DFT results

r2SCAN run on Y2MgIr4Ga3 in P-4m2 (remark: metallic, and in good metals electrons carry most of the heat) finished: bulk over shear modulus = 5.33, longitudinal sound speed = 4.02 km/s, transverse sound speed = 1.56 km/s, mean sound speed = 1.77 km/s, Debye temperature = 200 K, minimum lattice thermal conductivity = 0.57 W/(m K)
r2SCAN run on LaMgGa4 in P6/mmm (remark: metallic, and in good metals electrons carry most of the heat) finished: bulk over shear modulus = 1.99, longitudinal sound speed = 4.36 km/s, transverse sound speed = 2.39 km/s, mean sound speed = 2.67 km/s, Debye temperature = 291 K, minimum lattice thermal conductivity = 0.68 W/(m K)
r2SCAN run on CoRu3 in Pmmn (remark: metallic, and in good metals electrons carry most of the heat) finished: bulk over shear modulus = 1.92, longitudinal sound speed = 6.49 km/s, transverse sound speed = 3.60 km/s, mean sound speed = 4.01 km/s, Debye temperature = 510 K, minimum lattice thermal conductivity = 1.4 W/(m K)
r²SCAN+U run on Na2FeCl4 in Pbam finished: bulk over shear modulus = 2.15, longitudinal sound speed = 4.39 km/s, transverse sound speed = 2.35 km/s, mean sound speed = 2.63 km/s, Debye temperature = 279 K, minimum lattice thermal conductivity = 0.64 W/(m K)